Computed values

[GGA-PBE] Ba4O12Sn2TiZr (I4/mmm, tetragonal): density = 6.506 g/cm³, mean distance to the nearest neighbour = 2.221 Å, lattice constant a = 5.872 Å, lattice constant c = 16.55 Å, mean distance from Ti to its 6 nearest neighbours = 2.011 Å, mean distance from Zr to its 6 nearest neighbours = 2.117 Å
[GGA-PBE] C10GeSi8Sn (C222, orthorhombic): density = 3.985 g/cm³, mean distance to the nearest neighbour = 1.919 Å, lattice constant a = 4.470 Å, lattice constant b = 22.36 Å, lattice constant c = 4.470 Å, mean distance from Sn to its 4 nearest neighbours = 2.115 Å
[GGA-PBEsol] CGe10SiSn4 (Pm, monoclinic): density = 5.456 g/cm³, mean distance to the nearest neighbour = 2.407 Å, lattice constant a = 7.018 Å, lattice constant b = 4.023 Å, lattice constant c = 13.38 Å, β of the conventional cell = 90.43 °
[GGA-PBEsol] Bi4MgO12Zn (Pm, monoclinic): density = 7.724 g/cm³, mean distance to the nearest neighbour = 2.085 Å, lattice constant a = 5.344 Å, lattice constant b = 7.854 Å, lattice constant c = 5.724 Å, β of the conventional cell = 90.17 °
[GGA-PBE] Re2SbS2 (P21/m): density = 9.891 g/cm³, mean distance to the nearest neighbour = 2.424 Å, lattice constant a = 6.398 Å, lattice constant b = 3.159 Å, lattice constant c = 9.551 Å, β of the conventional cell = 103.8 °
[GGA-PBE] Ta3NbN4 (C2): density = 13.13 g/cm³, mean distance to the nearest neighbour = 2.222 Å, lattice constant a = 4.121 Å, lattice constant b = 10.30 Å, lattice constant c = 4.121 Å, β of the conventional cell = 90.03 °
[GGA-PBEsol] Ga2O3 (R-3, rhombohedral): density = 6.104 g/cm³, mean distance to the nearest neighbour = 1.918 Å, lattice constant a = 5.040 Å, lattice constant c = 13.91 Å, mean distance from Ga to its 6 nearest neighbours = 2.014 Å; vs experimental value: Ga2O3 (α (corundum type), R-3c): density = 6.4762 g/cm³ (297 K, X-ray density)
[LDA] C6Hf3Si2Ti (P31m, trigonal): density = 7.742 g/cm³, mean distance to the nearest neighbour = 1.962 Å, lattice constant a = 6.078 Å, lattice constant c = 4.771 Å, mean distance from Si to its 4 nearest neighbours = 1.956 Å, mean distance from Ti to its 4 nearest neighbours = 2.113 Å
[GGA-PBEsol] CGe3Si4 (P-43m, cubic): density = 3.963 g/cm³, mean distance to the nearest neighbour = 2.143 Å, lattice constant a = 5.234 Å, mean distance from Ge to its 4 nearest neighbours = 2.365 Å, mean distance from C to its 4 nearest neighbours = 2.010 Å
[r²SCAN] SrPdAuGe2 (F222): density = 8.645 g/cm³, mean distance to the nearest neighbour = 2.738 Å, mean distance from Pd to its 4 nearest neighbours = 2.582 Å, mean distance from Au to its 4 nearest neighbours = 2.582 Å
[PBE+D3(BJ)] Hf2TiSnS4Se4 (Cm): density = 5.896 g/cm³, mean distance to the nearest neighbour = 2.524 Å, lattice constant a = 11.82 Å, lattice constant b = 7.321 Å, lattice constant c = 8.634 Å, β of the conventional cell = 133.1 °
[r²SCAN] Cs7F8K (Fm-3m, cubic): density = 4.442 g/cm³, mean distance to the nearest neighbour = 2.925 Å, lattice constant a = 11.88 Å, mean distance from Cs to its 6 nearest neighbours = 2.989 Å, mean distance from K to its 6 nearest neighbours = 2.849 Å
[GGA-PBEsol] AsFe3NiP (Pmn21, orthorhombic): density = 8.163 g/cm³, mean distance to the nearest neighbour = 2.224 Å, lattice constant a = 3.560 Å, lattice constant b = 5.720 Å, lattice constant c = 6.636 Å, mean distance from P to its 9 nearest neighbours = 2.327 Å
[GGA-PBE] Pb4Te3S (Pm-3m): density = 7.676 g/cm³, mean distance to the nearest neighbour = 3.228 Å, lattice constant a = 6.456 Å, mean distance from S to its 6 nearest neighbours = 3.228 Å, mean distance from Te to its 6 nearest neighbours = 3.228 Å
[PBE+D3(BJ)] BiInLiSb7Te14 (Pm, monoclinic): density = 6.695 g/cm³, mean distance to the nearest neighbour = 2.984 Å, lattice constant a = 7.405 Å, lattice constant b = 4.295 Å, lattice constant c = 23.16 Å, β of the conventional cell = 90.02 °
[r²SCAN] CoIr3Sb4Ti4 (P-43m, cubic): density = 9.731 g/cm³, mean distance to the nearest neighbour = 2.589 Å, lattice constant a = 6.075 Å, mean distance from Co to its 8 nearest neighbours = 2.576 Å, mean distance from Ir to its 8 nearest neighbours = 2.649 Å
[GGA-PBE] BaSrZrTiO6 (Pmmm): density = 5.578 g/cm³, mean distance to the nearest neighbour = 2.181 Å, lattice constant a = 4.115 Å, lattice constant b = 5.767 Å, lattice constant c = 5.771 Å, mean distance from Ba to its 12 nearest neighbours = 2.905 Å
[GGA-PBEsol] AlIn2O6Sc (R3, rhombohedral): density = 5.897 g/cm³, mean distance to the nearest neighbour = 1.983 Å, lattice constant a = 5.270 Å, lattice constant c = 13.96 Å, mean distance from Sc to its 6 nearest neighbours = 2.114 Å, mean distance from Al to its 6 nearest neighbours = 1.942 Å
[GGA-PBEsol] As2In4PSb (Pm, monoclinic): density = 5.443 g/cm³, mean distance to the nearest neighbour = 2.621 Å, mean distance from P to its 4 nearest neighbours = 2.593 Å, mean distance from Sb to its 4 nearest neighbours = 2.759 Å
[r²SCAN] Ag2Ga2Mg4S5Se3 (P1, triclinic): density = 3.774 g/cm³, mean distance to the nearest neighbour = 2.379 Å, lattice constant a = 6.589 Å, lattice constant b = 6.911 Å, lattice constant c = 8.209 Å, mean distance from S to its 4 nearest neighbours = 2.438 Å
[GGA-PBE] SiSn7 (I-42m, tetragonal): density = 6.667 g/cm³, mean distance to the nearest neighbour = 2.893 Å, lattice constant a = 8.244 Å, lattice constant c = 6.297 Å, mean distance from Sn to its 6 nearest neighbours = 3.095 Å, mean distance from Si to its 6 nearest neighbours = 2.903 Å
[GGA-PBEsol] CaMg2O8Sr (P-1, triclinic): density = 3.678 g/cm³, mean distance to the nearest neighbour = 1.720 Å, lattice constant a = 5.028 Å, lattice constant b = 5.149 Å, lattice constant c = 5.307 Å, mean distance from Ca to its 6 nearest neighbours = 2.326 Å
[LDA] MgCdPbO4 (Imma): density = 7.490 g/cm³, mean distance to the nearest neighbour = 2.094 Å, lattice constant a = 6.249 Å, lattice constant b = 6.393 Å, lattice constant c = 9.054 Å, mean distance from Cd to its 6 nearest neighbours = 2.242 Å
[r²SCAN] CaMoO4 (I41/amd): density = 3.696 g/cm³, mean distance to the nearest neighbour = 1.868 Å, lattice constant a = 7.375 Å, lattice constant c = 6.610 Å, mean distance from Mo to its 4 nearest neighbours = 1.769 Å; vs experimental value: CaMoO4 (powellite (scheelite type), I41/a): density = 4.256 g/cm³ (298 K, X-ray density, X-ray diffraction)